{"compound": "clean TiN (100) facet", "system": "reaction [C2H5S]* + MoCl5 → Cl* + [C2H5S]MoCl4* at a full inhibitor layer of diethyl sulfide (bound by Et2S → C2H5S* + C2H5*; 2.2 per nm²), 1.78 nm² periodic slab, gas held at 10 Pa", "method": "transition-state theory on r2SCAN+rVV10", "remark": "not checked against measurements; from a constrained structure, not a true saddle; no saddle was found; with estimated vibrations", "base-10 logarithm of the per-site forward rate in s⁻¹ at 400 °C, assuming no reverse reaction": 4.1}
{"compound": "clean Mo(110) surface", "system": "reaction Mo(CO)6 → Mo(CO)5* + CO* at a full inhibitor layer of acetic acid (bound by AcOH → C2H3O* + O* + ½ H2; 3.9 per nm²), less one molecule per cell,, 1.54 nm² periodic slab, gas held at 10 Pa", "method": "transition-state theory on rev-vdW-DF2//r2SCAN+rVV10", "remark": "not checked against measurements; from a constrained structure, not a true saddle; no saddle was found; with estimated vibrations", "base-10 logarithm of the per-site forward rate in s⁻¹ at 250 °C, assuming no reverse reaction": 4.2}
{"compound": "(2×1)-O/W(110) with 1/2 ML of O at 3-fold sites", "system": "reaction MoCl5 → MoCl4* + Cl* at a full inhibitor layer of (dimethylamino)trimethylsilane (bound by SiMe3(NMe2) → SiC3H9* + C2H6N*; 1.2 per nm²), 1.70 nm² periodic slab, gas held at 10 Pa", "method": "transition-state theory on optB88-vdW//r2SCAN+rVV10", "remark": "not checked against measurements; with estimated vibrations", "base-10 logarithm of the per-site forward rate in s⁻¹ at 400 °C, assuming no reverse reaction": 4.1}
{"compound": "bare cubic TaN(100), distorted", "system": "reaction MoCl5 → MoCl4* + Cl* at a full inhibitor layer of butylphosphonic acid (bound by BuPO3H2 → PC4H10O3* + ½ H2; 5.2 per nm²), less one molecule per cell,, 1.54 nm² periodic slab, gas held at 10 Pa", "method": "transition-state theory on rev-vdW-DF2//r2SCAN+rVV10", "remark": "not checked against measurements; each molecule is taken to wait as the bound ion; from a constrained structure, not a true saddle; its electronic state is in doubt; the adsorbed precursor is ionized, so this holds only at about one per cell; the ideal slab's distortion is peculiar to this cell; the reference layer relaxed to a lower form; the top may be a constrained point on the way into the layer; with estimated vibrations", "base-10 logarithm of the per-site forward rate in s⁻¹ at 400 °C, assuming no reverse reaction": 0.0}